Simulation summary

SrMgAg₅ in I-4m2, no. 119 by GGA-PBEsol => electron-phonon resistivity at 300 K 10 μΩ cm
BaCuInSn in R3m, no. 160, at the lattice parameters of BaPdInSn by r²SCAN => electron-phonon resistivity at 300 K 56 μΩ cm
Ti₃NbC₂N₂ in P4mm, no. 99 by r²SCAN (remark: doubtful) => electron-phonon resistivity at 300 K 28 μΩ cm
anti-NiAs-type NbN, +1.6% [0001] uniaxial strain, lateral dimensions fixed by r²SCAN => electron-phonon resistivity at 300 K 21 μΩ cm; vs lab value: unstrained NbN (phase not stated): resistivity 60 μΩ cm (293 K)